Compound & Space group & Method & Excess of the least direct gap over the band gap by DD-r2SCANH [eV] \\
\hline
silver vanadium oxide (Ag$_3$VO$_4$) & #160 & DD-r2SCANH with spin-orbit coupling & 0.78 \\